Computed values

PET-OMat-S (machine-learned potential) gives a neutral P-on-Ga antisite (site 2 of 5) in ordered In0.375Ga0.625P [Cm] (48-site supercell, all Δμ = 0 relative to the elemental phases) a formation energy E_f of 2.41 eV.
SOGGA gives a neutral W-on-Ta antisite (site 1 of 2) in C5Ta2V2W [R3m] (40-site supercell, all Δμ = 0 relative to the elemental phases) (remark: doubtful: it includes the strain energy of another functional's geometry) a formation energy E_f of 1.52 eV.